Simulation summary

Calculations on ordered Si0.5Ge0.125Sn0.375 (space group #3) (-2% (001) biaxial strain) with r²SCAN yield a longest Sn bond length in the first coordination shell of 2.710 angstrom and a strain perpendicular to the (001) plane of 1.633 %. With rev-vdW-DF2, we obtain for SrPd2Si2 (space group I4/mmm) a calculated bandgap of 0.0 eV.